Relaxed structures from a DFT study of Zn on Al's site near the interface of amorphous Al2O3 on amorphous InGaZnO4

They can include metastable forms and reference structures, such as a clean host or a free molecule. Learned potentials proposed many of the starting structures, and made any amorphous part.

A periodic cell (Al51Ga20In20O158Zn21, net moment 1 μB), relaxed in HSE06:
270
Lattice="11 0 0 0 11 0 0 0 25.6374" pbc="T T T"
O 0.273 9.915 0.232
Ga 8.296 3.72 0.273
O 7.724 9.657 0.284
O 5.491 6.961 0.357
In 2.53 3.887 0.498
Zn 6.85 0.284 0.584
Zn 3.61 0.499 0.67
O 8.974 5.305 1.011
Ga 5.588 5.153 1.091
In 10.931 6.112 1.11
In 3.472 7.446 1.091
O 1.34 7.7 1.131
In 9.445 9.096 1.134
O 5.822 3.195 1.185
O 3.746 5.319 1.403
O 3.339 9.728 1.546
O 3.046 2.169 1.623
O 9.015 2.663 1.616
Zn 10.923 2.86 1.64
O 0.369 0.942 1.731
Zn 1.476 9.66 1.814
O 5.578 0.311 2.116
O 0.853 4.447 2.198
O 9.699 7.476 2.531
Ga 5.791 2.048 2.57
O 8.899 10.446 2.743
O 6.379 5.592 2.811
Zn 8.437 5.733 2.853
O 4.416 7.707 3.028
Ga 10.453 0.285 3.175
Ga 2.893 1.984 3.42
In 4.388 9.895 3.372
Zn 8.812 2.795 3.538
O 0.495 9.692 3.514
O 1.18 6.701 3.713
O 7.131 1.907 3.826
O 4.629 2.661 3.888
Ga 10.828 7.924 3.936
Zn 5.037 4.681 4.001
Ga 1.381 4.843 3.95
O 2.982 0.305 4.098
O 9.206 4.532 4.22
Zn 3.002 7.097 4.272
In 6.105 7.388 4.309
O 6.16 9.459 4.349
O 1.715 2.97 4.37
In 7.631 10.9 4.43
O 10.109 1.51 4.472
O 3.243 5.161 4.576
Zn 1.725 10.109 5.012
O 7.94 6.967 5.096
O 3.117 8.799 5.14
Ga 5.745 2.353 5.506
O 6.203 4.164 5.521
Zn 0.117 2.793 5.636
O 10.716 8.055 5.732
O 0.815 4.808 5.835
In 8.244 5.037 5.941
O 8.919 10.152 5.883
O 6.702 0.924 6.107
O 5.131 6.804 6.108
In 2.775 3.943 6.304
O 4.149 2.248 6.554
Zn 0.333 6.456 6.672
In 8.779 8.216 6.7
O 1.012 10.656 6.759
In 3.983 8.261 6.958
In 9.965 0.404 7.122
Zn 2.782 0.85 7.09
O 9.75 2.505 7.149
O 1.491 2.469 7.172
Zn 5.632 5.337 7.373
O 9.455 6.242 7.372
O 4.258 10.342 7.365
O 1.857 7.558 7.585
O 7.45 4.433 7.781
O 7.061 8.788 7.847
Ga 0.934 9.148 7.848
In 6.43 10.811 7.811
O 3.964 4.447 7.949
In 8.05 2.564 8.539
Ga 4.368 2.687 8.51
O 10.213 8.906 8.468
O 8.399 0.382 8.551
O 6.044 1.903 8.674
In 0.244 3.039 8.769
Zn 8.568 5.529 9
O 3.315 1.137 9.088
O 4.243 8.274 9.075
Ga 3.899 10.166 9.242
O 10.905 0.991 9.318
O 5.917 6.052 9.289
O 1.999 9.69 9.337
O 9.46 3.833 9.64
Zn 2.272 7.527 9.572
In 6.323 8.09 9.653
O 5.652 10.405 9.941
Zn 1.624 0.485 9.992
O 1.621 3.908 10.017
Ga 9.999 7.961 10.077
O 8.336 7.085 10.21
O 4.474 3.401 10.36
Ga 4.694 5.256 10.377
O 0.477 6.948 10.407
In 9.354 0.248 10.521
Zn 6.004 1.395 10.581
O 7.935 1.78 10.719
O 3.197 6.371 10.789
Ga 2.818 3.009 11.167
O 9.748 9.375 11.295
O 2.082 1.396 11.597
In 1.194 5.349 11.62
In 9.149 3.111 11.699
O 3.413 9.326 11.828
O 5.409 5.898 12.04
Zn 7.501 6.381 11.977
Ga 4.222 7.487 11.99
O 5.923 8.419 11.986
O 5.194 1.223 12.288
O 10.949 3.708 12.301
Zn 5.067 10.308 12.275
O 10.089 1.027 12.49
O 2.805 4.201 12.54
O 8.086 4.663 12.476
Ga 0.893 1.239 12.964
Ga 9.807 8.925 13.098
O 8.302 7.789 13.251
Ga 2.301 9.116 13.306
Zn 4.334 4.852 13.442
O 0.547 8.287 13.426
O 3.247 7.354 13.517
Ga 5.954 2.018 13.709
O 0.589 5.631 13.651
O 7.813 2.209 13.79
Ga 6.685 8.458 13.807
O 1.516 10.753 13.86
O 5.871 3.821 14.039
Al 0.053 4.017 14.098
Al 7.725 4.096 14.101
O 6.269 10.211 14.072
O 0.831 2.42 14.325
O 9.511 9.994 14.562
Al 0.643 7 14.659
In 9.297 1.097 14.785
O 9.414 3.856 14.862
O 7.439 5.606 15.075
O 3.088 9.243 15.094
O 5.722 7.624 15.24
O 4.114 5.704 15.342
Al 3.627 7.52 15.326
O 5.333 1.46 15.395
O 10.188 7.271 15.604
Al 1.92 10.453 15.611
Al 6.188 10.938 15.681
O 3.055 3.396 15.784
O 1.965 6.783 15.757
Al 5.804 5.724 15.852
O 0.672 4.262 16.009
Al 9.814 9.012 16.04
Al 1.375 2.517 16.057
Al 2.445 5.049 16.065
Al 8.63 6.518 16.062
O 7.831 0.328 16.224
O 2.218 1.003 16.287
O 8.171 8.281 16.344
Al 4.588 2.782 16.396
O 0.45 9.691 16.355
O 10.485 1.889 16.464
Al 9.78 3.585 16.674
O 5.723 4.131 16.791
O 5.522 9.764 16.799
Al 6.503 8.238 16.945
O 8.052 2.841 17.249
O 8.922 5.171 17.206
O 3.947 7.679 17.282
O 6.645 6.415 17.382
Al 7.262 4.36 17.632
O 2.717 10.182 17.687
Al 7.894 1.177 17.774
O 2.5 5.212 17.835
Al 4.173 9.325 17.841
O 4.272 1.957 17.905
O 1.517 2.595 18.028
Al 2.616 1.068 18.12
Al 0.972 9.603 18.065
Al 2.708 6.883 18.306
O 10.317 3.536 18.486
O 1.358 7.965 18.535
O 6.475 0.568 18.632
Al 10.878 1.807 18.646
O 10.181 9.118 18.551
Al 1.151 4.312 18.651
O 6.727 8.519 18.718
O 0.863 0.221 18.819
O 9.315 0.838 18.757
O 0.122 5.762 18.904
Al 9.453 5.076 19.206
Al 7.2 6.812 19.163
O 7.455 4.782 19.338
O 8.941 6.861 19.316
Al 10.693 7.463 19.272
Al 5.104 1.552 19.444
O 4.533 9.377 19.625
Al 9.475 10.322 19.652
Al 6.371 9.996 19.795
O 3.314 0.928 19.858
O 3.45 6.755 19.91
O 1.905 4.243 20.333
O 0.459 1.932 20.428
O 5.949 2.855 20.43
O 5.942 6.424 20.367
O 7.987 10.19 20.5
Al 0.98 0.207 20.709
Al 4.824 7.8 20.721
O 5.553 0.401 20.849
Al 6.149 4.661 20.802
O 9.753 4.729 20.93
O 2.087 9.759 20.856
Al 3.748 10.537 20.909
Al 2.942 5.51 21.046
O 0.104 7.498 20.994
O 10.449 10.388 21.07
O 6.176 8.829 21.433
Al 1.308 3.005 21.469
O 4.377 4.668 21.697
Al 6.585 1.707 21.791
Al 0.051 5.788 21.789
Al 1.658 8.174 21.783
O 3.62 8.136 22.04
O 1.799 6.277 22.134
Al 7.582 9.632 22.135
O 8.252 2.372 22.214
O 7.168 4.874 22.314
Al 8.868 4.221 22.389
O 1.002 0.493 22.512
O 2.692 2.485 22.504
O 0.428 3.967 22.614
O 3.84 10.975 22.692
Al 4.127 3.41 22.927
Al 10.6 10.257 22.86
O 6.987 0.149 22.964
O 9.06 9.092 22.965
O 5.597 2.451 23.086
O 9.829 5.933 23.084
Al 2.46 0.875 23.304
O 0.757 8.875 23.265
Al 9.298 7.466 23.737
Al 4.133 7.983 23.701
Al 5.327 10.879 23.664
Al 8.686 1.715 23.826
Al 6.615 5.747 23.772
O 4.994 6.431 23.852
O 10 0.547 24.147
O 7.639 7.098 24.088
O 9.308 3.538 24.173
O 5.275 9.225 24.192
Al 0.089 3.926 24.307
O 4.058 3.527 24.688
O 2.773 8.018 24.773
O 2.15 0.548 24.962
Al 5.717 2.679 24.982
Al 1.006 8.399 25.008
O 5.164 0.879 25.122
O 7.494 1.972 25.135
O 6.67 4.532 25.087
O 1.004 5.11 25.208
O 10.263 7.672 25.219
Zn 6.648 8.313 25.217
O 0.552 2.572 25.344
Al 0.439 0.741 25.495

A periodic cell (Al103Ga40In40O316Zn41, charge +1), relaxed in HSE06:
540
Lattice="11 11 0 -11 11 0 0 0 25.6374" pbc="T T T"
O -3.423 9.431 0.221
O 0.219 9.893 0.2
Ga -2.737 3.717 0.312
O 7.713 9.674 0.343
Ga -2.627 14.682 0.283
O 0.302 20.918 0.252
In 2.5 3.87 0.501
In 2.597 14.95 0.467
O -5.303 7.166 0.623
Zn 6.833 11.31 0.614
Zn -4.08 11.186 0.663
Zn -7.452 11.512 0.673
Zn 3.6 11.522 0.679
O -1.985 16.284 1.007
O -2.081 5.298 1.087
In -0.116 6.091 1.132
In 3.378 7.445 1.136
In -7.415 7.505 1.055
O 1.277 7.7 1.132
In -1.608 9.033 1.074
Ga -5.425 16.041 1.072
Ga 5.684 16.294 1.083
In -0.025 17.118 1.114
O 1.406 18.696 1.105
In -1.531 20.11 1.128
O -5.225 14.118 1.174
O 5.864 14.241 1.184
O 3.759 5.335 1.338
O 3.833 16.391 1.281
O 3.297 9.723 1.542
O -1.974 2.653 1.638
O -7.638 9.786 1.584
O 3.051 13.216 1.613
O -1.883 13.64 1.618
Zn 0.034 13.846 1.61
Zn -0.079 2.873 1.67
O 0.406 11.902 1.714
O -7.947 13.166 1.651
O 0.365 0.958 1.762
Zn -9.508 9.607 1.839
Zn 1.428 9.745 1.795
O 5.546 11.33 2.135
O 0.873 4.463 2.197
O 0.925 15.454 2.163
O -5.188 11.229 2.323
O -1.328 7.484 2.535
O -2.194 10.536 2.485
O -1.319 18.481 2.511
Ga -5.198 13.034 2.595
Ga 5.77 13.082 2.559
O 8.892 10.469 2.716
O -4.63 16.581 2.717
Zn -2.555 16.75 2.837
O -4.624 5.554 2.871
Zn -2.566 5.751 2.968
O 4.408 7.68 2.987
O -6.682 7.686 3.063
Ga -0.632 11.271 3.089
Ga 10.446 11.278 3.194
In 4.324 9.902 3.372
Ga 2.857 13.007 3.412
O 0.418 9.711 3.49
In -6.711 9.847 3.475
Ga -8.141 12.994 3.452
Zn -2.131 13.839 3.523
O 0.473 20.675 3.509
Zn -2.193 2.773 3.56
O 1.171 6.726 3.712
O 1.112 17.684 3.678
O 7.127 12.904 3.797
O -3.816 13.013 3.796
Ga -0.19 7.944 3.928
O 4.605 13.645 3.9
O -6.384 13.655 3.883
Ga 1.381 15.844 3.941
Ga -0.223 18.917 3.945
Ga 1.379 4.872 3.964
Zn 5.031 15.641 4.015
Zn -5.962 15.691 3.97
In -3.601 10.882 4.149
O -8.073 11.321 4.145
O 2.911 11.317 4.056
O -1.744 15.565 4.213
O -1.719 4.473 4.275
Zn 3.002 7.098 4.29
In -4.967 7.307 4.281
In 6.072 7.39 4.332
O 6.093 9.444 4.318
O 1.646 13.977 4.342
Zn 2.916 18.085 4.263
O 1.668 3.001 4.367
O -4.953 9.363 4.43
In 7.551 10.877 4.351
O -0.88 12.442 4.478
O -0.885 1.438 4.576
O 3.248 5.161 4.555
O 3.237 16.15 4.562
O -3.087 6.866 4.992
Zn 1.667 10.146 5.012
O -7.977 8.793 5.134
O 3.072 8.83 5.09
Zn -9.354 10.121 5.054
O -3.094 17.945 5.082
O -2.227 10.059 5.507
Ga 5.714 13.347 5.529
Ga -5.287 13.403 5.509
O 6.218 15.137 5.529
O -4.804 15.205 5.487
Zn 0.11 2.91 5.657
O -0.355 8.086 5.72
Zn 0.157 13.932 5.676
O -0.324 19.061 5.729
O 8.829 10.1 5.793
O 0.858 4.894 5.87
O -4.404 11.882 5.942
O 0.868 15.877 5.853
In -2.738 16.024 5.943
In -2.746 4.982 5.969
O -5.901 6.795 6.123
O 5.045 6.846 6.103
O 6.659 11.89 6.061
In 2.786 4.004 6.354
In 2.801 15.016 6.361
In -2.332 8.207 6.54
In -1.2 11.524 6.489
O -6.851 13.301 6.579
O 4.136 13.295 6.581
Zn 0.305 6.536 6.71
O 0.86 10.718 6.706
Zn 0.325 17.501 6.715
In -2.24 19.211 6.723
O -10.081 10.702 6.766
In 9.877 11.507 6.833
In -7.077 8.259 6.938
In 3.9 8.327 6.95
O -1.251 13.584 7.028
O -1.256 2.597 7.121
Zn -8.242 11.908 7.099
Zn 2.743 11.92 7.138
O 1.492 2.517 7.178
O 1.504 13.527 7.194
O -6.806 10.36 7.296
O 4.178 10.402 7.33
Zn -5.349 5.381 7.415
O -1.591 6.306 7.361
Zn -5.366 16.401 7.378
O -1.557 17.229 7.372
O 1.756 7.707 7.607
O 1.815 18.626 7.597
In -4.615 10.802 7.66
O -3.557 4.45 7.811
O -3.924 8.797 7.788
In 6.464 10.825 7.8
O -3.575 15.426 7.763
O 7.054 8.795 7.855
Ga 0.843 9.314 7.931
Ga 0.881 20.224 7.902
O 3.995 4.479 7.977
O 3.995 15.486 7.99
O -2.55 11.412 8.138
O 8.476 11.425 8.445
In -2.911 13.544 8.478
Ga -6.577 13.708 8.548
Ga 4.399 13.719 8.548
O -0.824 19.875 8.49
In 8.078 13.584 8.568
O -0.839 9.073 8.674
O -4.91 12.88 8.658
O 6.072 12.912 8.665
In 0.258 3.049 8.806
In 0.252 14.017 8.819
Zn -2.435 5.561 9.012
O -6.769 8.305 9.036
Zn -2.438 16.484 9.011
O 4.213 8.329 9.053
O -7.645 12.143 9.092
O 3.329 12.184 9.137
Ga -7.09 10.196 9.186
Ga 3.9 10.23 9.215
O -5.064 6.102 9.311
O 5.914 6.1 9.272
O -9.002 9.733 9.348
O -0.031 1.064 9.435
O 1.991 9.776 9.364
Zn 2.271 7.596 9.582
In -4.68 8.141 9.635
O -0.023 12.092 9.553
O -1.576 14.761 9.623
Zn 2.278 18.574 9.581
O -1.531 3.86 9.653
In 6.306 8.124 9.677
O -5.276 10.364 9.786
O 5.68 10.419 9.865
O 1.657 3.916 10.032
In -1.619 10.91 9.969
O 1.68 14.916 10.001
Zn -9.323 11.514 10.061
Ga -1.013 18.925 10.09
O -2.663 7.099 10.236
Ga -0.989 7.928 10.181
Zn 1.669 11.51 10.172
O -2.658 18.038 10.219
Ga 4.703 5.287 10.366
O 0.503 6.936 10.413
O -6.499 14.433 10.363
O 4.527 14.431 10.38
Ga 4.718 16.291 10.406
O 0.496 17.956 10.413
In 9.402 11.222 10.465
Zn -4.853 12.218 10.555
Zn 6.043 12.355 10.578
O -2.905 12.464 10.593
O 7.978 12.739 10.694
O 3.217 6.413 10.777
O 3.232 17.427 10.785
Ga 2.86 3.027 11.187
Ga 2.863 14.032 11.181
O -1.231 9.394 11.34
O -1.257 20.361 11.29
In 1.214 5.348 11.636
In 1.224 16.359 11.595
In -1.83 3.075 11.719
O -8.838 12.409 11.664
O 2.169 12.441 11.735
In -1.823 13.825 11.714
O -7.599 9.362 11.865
O 3.392 9.352 11.864
O 5.446 5.922 12.025
Zn -3.49 6.373 11.994
Ga -6.762 7.522 12.008
Ga 4.223 7.511 11.991
O -5.088 8.479 11.991
O 5.902 8.467 11.96
Zn -3.442 17.253 11.963
O -5.562 5.936 12.064
O -5.73 12.22 12.246
O -0.071 14.721 12.175
O -0.032 3.705 12.306
O 5.231 12.218 12.284
Zn -5.997 10.334 12.434
Zn 5.024 10.322 12.375
O -2.87 15.504 12.412
O -0.896 1.028 12.519
O 2.834 4.233 12.544
O -2.899 4.645 12.469
O 2.85 15.272 12.506
O -0.849 12.142 12.844
Ga 0.911 1.248 12.979
Ga -1.195 8.966 13.144
Ga 0.975 12.305 13.114
Ga -1.198 19.887 13.086
O -2.701 18.736 13.215
O -2.693 7.794 13.253
Ga -8.721 9.104 13.328
Ga 2.298 9.122 13.35
Zn 4.359 4.892 13.435
O 0.544 19.246 13.428
O 3.269 7.346 13.526
O 0.553 8.3 13.456
Zn 4.351 15.887 13.467
O 3.259 18.361 13.532
O 0.596 5.636 13.662
Ga -5.055 13.041 13.708
Ga 5.966 13.027 13.713
O 0.622 16.583 13.677
Ga 6.689 8.421 13.771
Ga -4.306 8.461 13.808
O -3.204 13.193 13.823
O 7.826 13.206 13.786
O -9.515 10.74 13.882
O 1.563 10.774 13.935
Al 0 14.988 13.923
O -5.119 14.845 14.033
O 5.882 14.825 14.038
Al 0.068 4.018 14.105
Al -3.26 4.095 14.101
O -4.756 10.207 14.099
O 6.269 10.175 14.076
Al -3.234 15.058 14.079
O 0.87 2.436 14.334
O 1.02 13.631 14.36
O 9.503 9.956 14.545
O -1.501 9.945 14.646
Al 0.652 7.001 14.679
Al 0.655 17.962 14.669
In -1.695 12.062 14.823
In 9.31 12.072 14.765
O -1.573 3.853 14.862
O -1.52 14.869 14.858
O -3.547 5.604 15.079
O -7.922 9.242 15.113
O 3.122 9.227 15.12
O -3.526 16.571 15.059
O 5.744 7.591 15.226
Al -7.362 7.523 15.343
Al 3.65 7.499 15.335
O -5.264 7.633 15.251
O 4.128 5.686 15.358
O 5.347 12.448 15.394
O -5.689 12.459 15.387
O 4.136 16.714 15.363
O -0.787 7.248 15.65
Al -9.1 10.443 15.63
O -0.806 18.24 15.595
Al 1.971 10.446 15.67
Al -4.818 10.948 15.699
Al 6.198 10.917 15.678
O 3.059 3.383 15.815
O 1.983 6.773 15.768
Al -5.17 16.668 15.829
O 1.977 17.77 15.772
Al -5.176 5.726 15.868
O 3.083 14.417 15.859
O 0.677 4.255 16.031
Al -1.184 19.981 16.016
Al 1.385 2.508 16.07
Al 2.455 5.038 16.081
Al -2.356 6.506 16.073
Al -1.16 8.983 16.119
Al 1.401 13.544 16.12
Al 2.487 16.063 16.137
Al -2.355 17.483 16.072
O -3.181 11.318 16.25
O 7.845 11.306 16.214
O -8.784 11.988 16.309
O 2.248 12.016 16.313
O 8.188 8.249 16.36
O -2.815 8.253 16.38
O 0.494 9.668 16.376
O -0.467 12.884 16.433
Al -6.418 13.758 16.424
Al 4.614 13.771 16.412
O 0.709 15.274 16.392
O 0.435 20.673 16.38
O -0.504 1.873 16.458
Al -1.204 3.571 16.67
Al -1.154 14.58 16.691
O 5.538 9.74 16.799
O -5.47 9.773 16.822
O -5.262 15.093 16.795
O 5.748 15.119 16.79
Al 6.508 8.202 16.931
Al -4.488 8.239 16.955
O -2.072 5.151 17.212
O -2.92 13.815 17.242
O 8.065 13.814 17.247
O -2.071 16.142 17.221
O -7.037 7.69 17.297
O 3.965 7.66 17.304
O -4.356 6.411 17.395
O -4.341 17.379 17.37
Al -3.72 4.333 17.632
Al -3.72 15.32 17.632
O -8.289 10.169 17.718
O 2.742 10.173 17.696
Al -3.095 12.167 17.793
Al 7.908 12.151 17.766
O 2.514 5.199 17.853
Al -6.82 9.334 17.855
Al 4.197 9.305 17.851
O -6.734 12.929 17.937
O 4.311 12.936 17.92
O 2.596 16.234 17.9
O 1.524 2.581 18.052
Al 0.997 9.58 18.078
Al -8.389 12.044 18.148
Al 2.65 12.062 18.14
O 1.537 13.538 18.11
Al 0.97 20.584 18.094
Al 2.726 6.866 18.326
Al 2.748 17.902 18.349
O -0.679 3.52 18.49
O -0.824 9.083 18.511
O -0.703 14.487 18.537
Al 1.122 15.328 18.499
O 1.376 7.949 18.572
O 6.495 11.524 18.636
O 1.373 18.95 18.57
O -0.804 20.098 18.6
Al -0.122 1.799 18.652
Al 1.171 4.295 18.668
O -4.252 8.518 18.732
O 6.711 8.48 18.718
O -4.518 11.579 18.67
Al -0.097 12.786 18.713
O -10.147 11.216 18.833
O -1.662 11.808 18.755
O 9.319 11.825 18.766
O 0.137 5.737 18.926
O 0.87 11.167 18.873
O 0.1 16.758 18.864
Al -1.542 5.051 19.207
Al -3.79 6.802 19.156
Al -1.54 16.047 19.211
Al -3.801 17.777 19.153
O -3.534 4.757 19.336
O -2.048 6.836 19.322
Al -0.302 7.436 19.268
O -3.557 15.738 19.349
O -2.069 17.831 19.339
Al -0.312 18.438 19.281
Al 5.14 12.522 19.448
Al -5.917 12.521 19.484
O -6.446 9.368 19.634
O 4.544 9.352 19.648
Al -1.507 10.289 19.639
Al 9.485 10.315 19.666
Al -4.619 9.994 19.797
Al 6.384 9.965 19.786
O 3.459 6.737 19.939
O -7.679 11.879 19.903
O 3.348 11.908 19.869
O 3.479 17.772 19.956
O 1.835 15.269 20.301
O 0.461 1.938 20.444
O 1.941 4.229 20.359
O -5.034 6.408 20.366
O 5.953 6.396 20.382
O 6.015 13.808 20.419
O -2.997 10.191 20.501
O 7.992 10.153 20.497
O 0.447 12.869 20.492
O -5.107 13.85 20.49
Al -6.145 7.78 20.745
Al 4.843 7.775 20.731
Al 0.984 11.15 20.745
Al -10.031 11.215 20.718
O -8.966 9.756 20.839
Al -4.836 15.644 20.808
Al 6.155 15.633 20.772
O -1.239 4.702 20.935
O 2.127 9.717 20.905
Al 3.776 10.532 20.919
O -5.429 11.379 20.892
O 5.578 11.367 20.867
O -1.247 15.716 20.942
O 0.089 7.481 20.997
Al -7.273 10.443 20.954
Al 2.944 16.469 21.009
O 0.102 18.463 21.008
Al 2.949 5.507 21.092
O -0.542 10.308 21.073
O -0.571 21.415 21.103
Al 1.309 14.014 21.43
Al 1.313 3.003 21.487
O -4.802 8.815 21.456
O 6.188 8.795 21.469
O 4.367 15.551 21.584
O 4.393 4.716 21.821
Al 0.023 5.78 21.792
Al 1.641 8.134 21.789
Al -4.434 12.68 21.807
Al 6.628 12.69 21.78
Al 0.087 16.756 21.791
Al 1.653 19.171 21.762
O -7.384 8.304 21.992
O 3.66 8.032 22.091
Al -3.404 9.631 22.122
Al 7.598 9.623 22.133
O 1.851 17.286 22.132
O 1.773 6.263 22.154
O -2.77 13.347 22.219
O 8.279 13.361 22.235
O -3.825 4.843 22.292
O -3.825 15.852 22.343
Al -2.134 4.199 22.39
Al -2.113 15.181 22.384
O -9.989 11.487 22.528
O 2.672 13.444 22.482
O -8.296 13.473 22.523
O 0.424 3.963 22.635
O 0.991 11.407 22.554
O 0.445 14.962 22.607
O 3.842 10.952 22.711
O -7.136 10.938 22.755
Al -0.408 10.203 22.866
Al 4.129 14.358 22.872
Al -0.39 21.261 22.88
O -1.959 9.057 22.977
O 9.066 9.089 22.992
O -3.99 11.121 23.014
O 7.028 11.143 22.977
Al -6.859 14.378 22.958
O -1.237 5.925 23.074
O -5.404 13.389 23.143
O 5.593 13.38 23.075
O -1.139 16.911 23.103
O 0.737 8.81 23.277
Al 2.447 11.85 23.309
Al -8.527 11.859 23.309
O 0.759 19.864 23.27
O -5.988 6.455 23.542
Al -6.862 7.922 23.612
Al -4.453 5.747 23.687
Al -1.751 7.444 23.743
Al 4.106 8.104 23.747
Al -5.645 10.817 23.711
Al 5.35 10.961 23.658
Al -1.647 18.458 23.731
Al -2.347 12.662 23.82
Al -4.291 16.7 23.814
Al 8.694 12.718 23.853
O -1.037 11.5 24.141
O -3.326 18.09 24.091
O -1.692 3.537 24.208
O 5.07 6.531 24.226
O -3.441 7.139 24.169
O -5.63 9.12 24.229
O 5.288 9.289 24.213
O 10.012 11.553 24.186
O -1.697 14.509 24.163
Al 0.082 3.919 24.325
Al 0.097 14.911 24.296
O 4.061 14.514 24.633
O -6.926 14.494 24.723
O 2.761 8.031 24.812
O 2.835 19.061 24.753
Al 0.968 8.373 25.019
O 2.146 11.518 24.973
O -8.858 11.56 24.968
Al -5.283 13.578 25.016
Al 5.71 13.714 24.991
Al 1.049 19.403 25.008
O -4.351 4.589 25.066
Zn 6.725 8.396 25.119
O 5.166 11.905 25.15
O 7.488 12.994 25.148
O -4.302 15.518 25.137
O 0.979 5.127 25.216
O -0.787 7.635 25.22
Al -4.448 8.197 25.175
O -5.805 11.775 25.211
O -3.491 12.921 25.181
O 1.016 16.092 25.196
O -0.71 18.677 25.23
O 0.53 13.535 25.304
O 0.582 2.586 25.376
Al 0.438 0.747 25.524
Al 0.418 11.719 25.458
O 5.399 6.886 25.62
